Compound	Space group	Case	Functional	Remark	Result
diamond cubic Si	Fd-3m	Te(Si), q = +2, defect density 1×10²⁰ cm⁻³, without phonon-carrier scattering	PBEsol (partly with r2SCAN force constants) + T-matrix and Boltzmann transport	the same calculation in r2SCAN missed its lab check on dopants that give free carriers	mean defect-induced phonon scattering rate at 1 THz 0.57 ns⁻¹; mean defect-induced phonon scattering rate at 1.5 THz 4.9 ns⁻¹; mean defect-induced phonon scattering rate at 2 THz 51 ns⁻¹; mean defect-induced phonon scattering rate at 3 THz 93 ns⁻¹; mean defect-induced phonon scattering rate at 4 THz 71 ns⁻¹; mean defect-induced phonon scattering rate at 6 THz 69 ns⁻¹
two-atom system of uncharged Ne and Co in free space	-	pair energy minus the sum of the isolated-atom energies, lowest state found	scalar-relativistic Hartree-Fock	not checked against measurements	pair interaction energy at an interatomic distance of 1.6 Å 3.716 eV; pair interaction energy at an interatomic distance of 1.8 Å 1.996 eV; pair interaction energy at an interatomic distance of 2 Å 1.199 eV; pair interaction energy at an interatomic distance of 2.2 Å 0.764 eV; pair interaction energy at an interatomic distance of 2.4 Å 0.496 eV; pair interaction energy at an interatomic distance of 2.6 Å 0.322 eV
SiH4/anatase-TiO2(101), clean surface	-	molecular adsorbate, areal density 0.86 nm⁻²	HSE06-D3//r2SCAN+rVV10	not checked against measurements	energy of adsorption, negative when adsorption is favorable -0.43 eV
amorphous Si3N4 with 4.3 NH2 and 4.3 NH per nm²	-	hexanethiol adsorbed, 1.16 nm² cell	transition-state theory on rev-vdW-DF2//r2SCAN+rVV10	not checked against measurements; one patch of a glass that a learned potential made; the slab has a lower form	Arrhenius Ea for molecular desorption at 250 °C 0.71 eV; lg(k_des/s⁻¹), molecular desorption, T = 150 °C 9.4; lg(k_des/s⁻¹), molecular desorption, T = 250 °C 11.1; lg(k_des/s⁻¹), molecular desorption, T = 350 °C 12.1; lg(k_des/s⁻¹), molecular desorption, T = 450 °C 12.9
the gas-phase dissociative ionization e⁻ + SiHMe(OEt) → SiMe(OEt) + H⁺ + 2 e⁻	-	-	ωB97M-V//ωB97X-D3(BJ)	not checked against measurements	minimum energy thermochemically required for the reaction at 0 K 15.58 eV
gaseous ZrCl2(NH2)2	-	name: diamidodichlorozirconium	ωB97M-V without VV10//ωB97X-D3(BJ)	-	μ 3.27 D
gas-phase dissociative ionization e⁻ + BBr3(PMe3) → BBr2(PMe3)⁺ + Br + 2 e⁻	-	-	PBE0-D3(BJ)//ωB97X-D3(BJ)	not checked against measurements	minimum energy thermochemically required for the reaction at 0 K 9.39 eV
the reaction CH3NH2* → CH3NH* + H* on Si-terminated MnP-type RhSi(011) (axes b < a < c)	-	-	RPBE//rev-vdW-DF2	-	reaction barrier measured from the adsorbed reactant 0.88 eV; TS energy vs. gas-phase reactant 0.06 eV
polar orthorhombic (Pca21) Hf0.5Zr0.5O2 with Mg on 6.25% of the cation sites and compensating vacancies on 3.12% of the O sites	-	(111) film, 0% biaxial strain, Hf15Zr15Mg2O62 SQS cell, single domain, axis 1 = long axis, axis 3 ∥ P (fluorite reference)	r2SCAN+rVV10	not checked against measurements	piezoelectric stress coefficient e33 -0.91 C/m2; piezoelectric stress coefficient e31 -0.69 C/m2; piezoelectric stress coefficient e32 -1.17 C/m2; piezoelectric stress coefficient e15 -0.01 C/m2; piezoelectric stress coefficient e24 0.70 C/m2
α-cristobalite SiO2(101) with 4.9 single silanols per nm²	-	reaction O-H* + Si2Cl6 → O-Si(SiCl3)Cl2* + HCl (first ligand exchange; SiCl3 = trichlorosilyl), 1.63 nm² cell	transition-state theory on r2SCAN+rVV10	this method missed its lab check on barriers	log10 of the reaction rate per free site in s⁻¹ from the gas at 1 Torr and 100 °C -2.5; log10 of the reaction rate per free site in s⁻¹ from the gas at 1 Torr and 200 °C -2.2; log10 of the reaction rate per free site in s⁻¹ from the gas at 1 Torr and 300 °C -1.9; log10 of the reaction rate per free site in s⁻¹ from the gas at 1 Torr and 400 °C -1.7; log10 k (s⁻¹) for barrier crossing from the adsorbed state, 100 °C 2.7; log10 k (s⁻¹) for barrier crossing from the adsorbed state, 200 °C 4.6
gas-phase ion-pair formation e⁻ + BMe(OMe)2 → B(OMe)2⁺ + CH3⁻ + e⁻	-	-	ωB97M-V//ωB97X-D3(BJ)	not checked against measurements	minimum energy thermochemically required for the reaction at 0 K 10.42 eV
fluorinated bixbyite In2O3(111), with 3.4 F per nm²	-	reaction In* + 3 F* + Si(CH3)3(OCH3)(g) → In vacancy + InF2(OCH3)(g) + SiF(CH3)3(g) at a top In atom (originally bonded to 3 O and 3 F), 1.78 nm² cell	r2SCAN+rVV10	this method missed its lab check on which materials etch	ΔE_overall per atom removed 6.39 eV
gaseous SO2Cl2	-	name: sulfuryl chloride	CCSD(T)//ωB97X-D3(BJ)	-	adiabatic electron affinity 2.67 eV
melt-quenched TaN film of about 15 Å thickness between two fcc Cu(111) crystals	-	E_min of 3 small samples, layers bottom to top, close-packed rows parallel, leads mutually aligned	LAK + Landauer transport	the same calculation in r2SCAN missed its lab check on sharp joins of pure metals; a learned potential made the glass	AR 6.71 fΩ m²; 1 − T̄ (T̄ = mean electron transmission probability) 88.2 %; Landauer–Büttiker conductance per unit area 0.1314 ×10¹⁵ S/m²
MgO	Fm-3m	Cr on Mg's site, charge +1, 3 unpaired electrons, no free-carrier scattering, 1e20 defects/cm³	HSE06 (partly with r2SCAN force constants) + T-matrix and Boltzmann transport	the same calculation in r2SCAN missed its lab check on dopants that give free carriers; the defect's scattering is probably a little low; leaves out scattering by the defect's spin or reorientation	lattice thermal conductivity at 300 K with defect scattering from force-constant changes only 51.3 W m-1 K-1
polar orthorhombic (Pca21) ZrO2 with Sc on 18.8% of the cation sites and compensating vacancies on 4.69% of the O sites	-	zero pressure, one Zr26Sc6O61 SQS	r²SCAN	not checked against measurements; a more distorted form of the stress-free polar phase is lower	orientationally averaged ε∞ 4.88
CH3F adsorbed on Ru(0001)	-	-	optB88-vdW//rev-vdW-DF2	the same calculation in rev-vdW-DF2 missed its lab check on binding energies	Gibbs adsorption energy within the harmonic approximation at 200 °C and 10 Pa 0.69 eV; Gibbs adsorption energy within the harmonic approximation at 300 °C and 10 Pa 0.89 eV; Gibbs adsorption energy within the harmonic approximation at 400 °C and 10 Pa 1.09 eV
tin solute at the Σ5 (210)[001] coincidence-site-lattice symmetric tilt boundary in bcc molybdenum	-	on the Mo site under the strongest compression, 1 solute/0.89 nm²	r²SCAN	this method missed its lab check	energy change on moving the solute from a substitutional site in bulk Mo to the segregation site -0.11 eV
bare wurtzite ZnO(10-10)	-	Mo atom (in ClMoO2; bonded to 2 O and Cl, and to 2 O of the surface) of the adsorbed product of the step MoO2Cl2 → MoO2Cl* + Cl*, coverage 0.75 per nm²	PBEsol ΔSCF on r2SCAN+rVV10 geometries	its lab check passed, but had no case like this; its calibration, in a metal, may not carry over; the product may have lower forms; less sure, as electrons probably drifted into a level that the hole pulls down; functionals disagree widely; less sure for a transition metal in a compound	binding energy Eb of the molybdenum 3d5/2 level with respect to the vacuum level of the surface without adsorbates (calibrated to one measured line) 237.05 eV
C	Fd-3m	Co(C), Δμi = 0 for all elements, relative to the elemental phases	rev-vdW-DF2 with HSE06 band edges	not converged with the cell's size; not checked against measurements	formation energy for EF in the middle of the band gap 6.91 eV; q minimizing the formation energy E_f(q) at EF = Eg/2 above the VBM 0.00 e
clean W(110) surface	-	reaction Mo(NtBu)2(NMe2)2 → Mo(NtBu)2(NMe2)* + NMe2* (Mo(NtBu)2(NMe2)2 = bis(tert-butylimido)bis(dimethylamido)molybdenum) at a full inhibitor layer of butanal (bound by butanal → C4H7O* + ½ H2; 4.0 per nm²), simulation cell cross-section 1.48 nm²	r2SCAN+rVV10	not checked against measurements; a structure isn't fully relaxed; from a constrained structure, not a true saddle; the inhibitors move aside, over an unknown barrier	ETS relative to the separated reactants 3.96 eV; reaction barrier from the adsorbed state 4.69 eV; transition-state energy difference between the inhibited and uninhibited surfaces (inhibited − uninhibited, each at its best site) 9.40 eV
w-AlN	-	Sr(Al), q = -1, defect density 1×10²⁰ cm⁻³, without phonon-carrier scattering, orientational average	HSE06 (partly with r2SCAN force constants) + T-matrix and Boltzmann transport	the same calculation in r2SCAN missed its lab check on dopants that give free carriers; the defect's scattering is probably a little low	thermal conductivity (lattice part, 200 K) 152 W m-1 K-1; thermal conductivity (lattice part, 400 K) 94.0 W m-1 K-1; thermal conductivity (lattice part, 600 K) 69.6 W m-1 K-1
an O vacancy with added H near the interface of amorphous Al2O3 on amorphous InGaZn4O7	-	6.4 Å into the amorphous InGaZn4O7 from interface 1	HSE06	one site in one model; the passivant doesn't stay bonded at the defect	total spin magnetic moment (q = +1) 0.00 Bohr magnetons; minimum bond length at the H atom (H–O bond), charge state +1 0.987 Å; IAO charge on the hydrogen atom (q = +1) 0.37 e
Al	Fm-3m	Mo-N pair (Mo on Al's site and interstitial N), supercell: 108 sites, separation: 2.12 Å, shared host neighbors: none, Al neighbors of N: 3	r²SCAN	-	minimum N-Al distance 1.82 Å